Calculated properties

| Crystal | Space group | System | Theory | Remark | Result |
|---|---|---|---|---|---|
| orthorhombic CdBeSe2 | Pna2_1 | - | r²SCAN | - | hole polaron effective mass 0.96 m0 |
| tetragonal ScPt2Ga | I4/mmm | - | r²SCAN | - | principal component of the electric field gradient at the platinum site -3.71 ×10²¹ V/m²; EFG asymmetry (Pt) 0.00 |
| monoclinic C18H14O | P2_1 | - | r2SCAN+rVV10 | - | Bader partial charge averaged over C sites 0.00 e; Bader partial charge averaged over H sites 0.09 e |
| Ti3Ni2Pt | P2/m | - | r²SCAN | - | principal component of the electric field gradient at the platinum site -7.56 ×10²¹ V/m²; EFG asymmetry (Pt) 0.87 |
| pseudowollastonite-type BaGeO3 | C2/c | Co on Ge's site, site 8f at 0.12 0.46 0.25 | r2SCAN with HSE06 band edges | - | emission bandwidth at 300 K for hole capture by a center of charge -1 0.62 eV |
| zinc-blende GaAs | F-43m | Ga on As's site next to Se on As's site | HSE | at or just beyond a band edge in HSE06 | (+2/+1) level relative to the valence band maximum -0.09 eV; (+2/+1) level's depth below the conduction band minimum 1.44 eV |
| rhombohedral K2HgUI6 | R3 | - | r2SCAN+U | - | principal component of the electric field gradient at the mercury site 0.71 ×10²¹ V/m²; EFG asymmetry (Hg) 0.00; magnitude of CQ(Hg) 6.62 MHz; highest-frequency Hg NQR line 3.31 MHz |
| tetragonal Pt2ZnAl | P4/mmm | - | r²SCAN | - | principal component of the electric field gradient at the platinum site 13.8 ×10²¹ V/m²; EFG asymmetry (Pt) 0.00 |
| tetragonal Ca4GeP4 | P4_2/nmc | oxygen on the phosphorus site (O_P) | HSE | further charges may be stable | (+1/-1) level relative to the valence band maximum 0.71 eV; (+1/-1) level's depth below the conduction band minimum 0.10 eV |
| tetragonal Zr2FeIr2CuAl2 | P-4m2 | - | r2SCAN + SOC | - | Fe orbital magnetic moment (spin quantization axis along c) 0.076 Bohr magnetons; orbital moment per Fe atom (M ∥ a) 0.078 Bohr magnetons |
| tetragonal Sc4RuAg | P4/mmm | - | r²SCAN | - | ρλ along the worst axis 29.2 ×10⁻¹⁶ Ω m²; current spin polarisation P 7 % |
| rhombohedral YSc2Fe9 | R-3m | - | r2SCAN + SOC | - | MAE density -0.48 MJ/m³; magnetic anisotropy ΔE -0.058 meV per magnetic atom |